First-principles data

Compound & Case & Method & Remark & Removal energy at the easiest site found, with any ligands taken from the surface [eV] \\
\hline
Si(100)-(2×1), with one OH and one H on each dimer, and every OH on the same side of the row, after replacing 3.4 OH per nm² by F & removal of one surface atom as SiF4(g), 1.18 nm² cell & HSE06//r2SCAN+rVV10 & not checked against measurements; an upper bound & 4.97 \\